First-principles data

r2SCAN+rVV10 predicts that K2CuP3S9 [P2_1/c] has a nearest neighbours (P–S) of 1.96 Å, a nearest neighbours (Cu–S) of 2.26 Å and a nearest neighbours (K–S) of 3.21 Å. DFT (r2SCAN) gives V2Ni3Si [P6_3/mmc] a nearest neighbours (Ni–Si) of 2.29 Å and a nearest neighbours (V–V) of 2.66 Å. r2SCAN+rVV10 predicts that C12H13NO2 [P2_1] has a nearest neighbours (C–H) of 1.08 Å, a nearest neighbours (C–O) of 1.21 Å, a nearest neighbours (C–C) of 1.39 Å and a nearest neighbours (C–N) of 1.40 Å. r2SCAN+U gives BaGd2CrO5 [Immm] a nearest neighbours (Cr–O) of 1.92 Å, a nearest neighbours (Gd–O) of 2.31 Å and a nearest neighbours (Ba–O) of 2.92 Å. DFT (r2SCAN) predicts that Sc4RhIr2 [R-3m] has a nearest neighbours (Sc–Ir) of 2.74 Å and a nearest neighbours (Sc–Rh) of 2.79 Å. DFT (r2SCAN) predicts that Na6IrO6 [R-3] has a nearest neighbours (Ir–O) of 1.96 Å and a nearest neighbours (Na–O) of 2.25 Å. DFT (r2SCAN) predicts that Li2PdPb2 [Fddd] has a nearest neighbours (Pd–Pb) of 2.72 Å and a nearest neighbours (Li–Pd) of 2.80 Å. DFT (r2SCAN) gives ordered Sr0.75Ca0.25Pd2 [R3m] a nearest neighbours (Pd–Pd) of 2.74 Å, a nearest neighbours (Sr–Pd) of 3.19 Å and a nearest neighbours (Ca–Pd) of 3.20 Å. DFT (r2SCAN) gives Mg2WN3 [C2/c] a nearest neighbours (W–N) of 1.89 Å and a nearest neighbours (Mg–N) of 2.10 Å. DFT (r2SCAN) predicts that MnPd6Ag [P4/mmm] has a nearest neighbours (Mn–Pd) of 2.75 Å, a nearest neighbours (Pd–Pd) of 2.75 Å and a nearest neighbours (Pd–Ag) of 2.77 Å. r2SCAN+rVV10 gives Tl4YNp3Se8 [R-3m] a nearest neighbours (Y–Se) of 2.88 Å, a nearest neighbours (Np–Se) of 2.93 Å and a nearest neighbours (Tl–Se) of 3.29 Å. DFT (r2SCAN) gives Y2CuSe [Cmcm] a nearest neighbours (Cu–Cu) of 2.65 Å and a nearest neighbours (Y–Se) of 2.86 Å. DFT (r2SCAN) predicts that FeNi3 [P-6m2] has a nearest neighbours (Fe–Fe) of 2.48 Å and a nearest neighbours (Ni–Ni) of 2.48 Å. r2SCAN+rVV10 gives C12H18Br2 [P2_1/c] a nearest neighbours (C–H) of 1.08 Å, a nearest neighbours (C–C) of 1.50 Å and a nearest neighbours (C–Br) of 1.94 Å. DFT (r2SCAN) predicts that CaRhPdSn2 [P4/nmm] has a nearest neighbours (Rh–Sn) of 2.60 Å, a nearest neighbours (Pd–Sn) of 2.63 Å and a nearest neighbours (Ca–Sn) of 3.37 Å. DFT (r2SCAN) predicts that MgIn8Sn2 [P4/mmm] has a nearest neighbours (Mg–In) of 3.05 Å, a nearest neighbours (In–In) of 3.11 Å and a nearest neighbours (In–Sn) of 3.18 Å. DFT (r2SCAN) gives SrAu4Zn [C2/m] a nearest neighbours (Au–Zn) of 2.53 Å and a nearest neighbours (Sr–Au) of 3.16 Å. DFT (r2SCAN) predicts that Sc3Co4Ga2 [C2/m] has a nearest neighbours (Co–Co) of 2.27 Å, a nearest neighbours (Co–Ga) of 2.41 Å and a nearest neighbours (Sc–Co) of 2.51 Å. r2SCAN+U gives BaLa4Cr4TiO15 [C2/c] a nearest neighbours (Ti–O) of 1.93 Å, a nearest neighbours (Cr–O) of 1.95 Å, a nearest neighbours (La–O) of 2.43 Å and a nearest neighbours (Ba–O) of 2.64 Å. r2SCAN+rVV10 predicts that Tl3NpCl6 [P21/c] has a nearest neighbours (Np–Cl) of 2.74 Å and a nearest neighbours (Tl–Cl) of 3.08 Å. DFT (r2SCAN) gives Na4US5 [I4/m] a nearest neighbours (U–S) of 2.51 Å and a nearest neighbours (Na–S) of 2.78 Å. DFT (r2SCAN) gives Mg2NbCo5B2 [P4/mbm] a nearest neighbours (Co–B) of 2.05 Å, a nearest neighbours (Nb–Co) of 2.52 Å and a nearest neighbours (Mg–B) of 2.55 Å. DFT (r2SCAN) gives La3Ni4Al2 [C2/m] a nearest neighbours (Ni–Al) of 2.43 Å and a nearest neighbours (La–Ni) of 2.86 Å. DFT (r2SCAN) gives Mg5Ir [C2/m] a nearest neighbours (Mg–Ir) of 2.66 Å and a nearest neighbours (Mg–Mg) of 2.93 Å. DFT (r2SCAN) predicts that Mn2Se3 [C2/m] has a nearest neighbours (Mn–Se) of 2.51 Å. DFT (r2SCAN) gives BaMg2Ga4Al [R-3m] a nearest neighbours (Ga–Al) of 2.62 Å, a nearest neighbours (Mg–Ga) of 2.80 Å and a nearest neighbours (Ba–Ga) of 3.45 Å. DFT (r2SCAN) gives MgRh4Zn2In [P4/mmm] a nearest neighbours (Mg–Rh) of 2.64 Å, a nearest neighbours (Rh–Zn) of 2.64 Å and a nearest neighbours (Rh–In) of 2.67 Å. DFT (r2SCAN) predicts that RuIrCuSi [F-43m] has a nearest neighbours (Ir–Cu) of 2.54 Å, a nearest neighbours (Ru–Cu) of 2.54 Å and a nearest neighbours (Ru–Si) of 2.54 Å. DFT (r2SCAN) predicts that CaCu8Zn4 [I4/mmm] has a nearest neighbours (Cu–Cu) of 2.44 Å, a nearest neighbours (Zn–Zn) of 2.44 Å, a nearest neighbours (Cu–Zn) of 2.47 Å and a nearest neighbours (Ca–Cu) of 3.05 Å. r2SCAN+U gives Li2MnV(PO4)2 [P2_1/m] a nearest neighbours (P–O) of 1.52 Å, a nearest neighbours (Li–O) of 2.09 Å, a nearest neighbours (V–O) of 2.12 Å and a nearest neighbours (Mn–O) of 2.13 Å. r2SCAN+rVV10 predicts that BaLaBi2S6 [P2_1/c] has a nearest neighbours (S–S) of 2.12 Å, a nearest neighbours (Bi–S) of 2.58 Å, a nearest neighbours (La–S) of 2.91 Å and a nearest neighbours (Ba–S) of 3.14 Å. DFT (r2SCAN) gives La2Au9Zn3 [C222] a nearest neighbours (Au–Zn) of 2.68 Å, a nearest neighbours (Zn–Zn) of 2.68 Å, a nearest neighbours (Au–Au) of 2.79 Å and a nearest neighbours (La–Au) of 3.03 Å.